DFT results

Compound; Case; Method; Remark; Energy relative to the polar phase [meV per 5-atom cell]
an α-In2Se3-type monolayer of In2SSe2 (S-In-Se-In-Se from the bottom); the polar form is the one with its fourfold metal below, in a form with sixfold metals and the middle anion off-centre, on the polar form's lattice; LDA; not checked against measurements; -60.16
an α-In2Se3-type monolayer of In2Se3; at +4% biaxial strain, in a form with sixfold metals and the middle anion off-centre, on the polar form's lattice; r2SCAN+rVV10; not checked against measurements; 102.82